Simulation summary

HfSeH2 (space group R3m)
functional: DFT-r2SCAN
volume: 12.0 Å^3/atom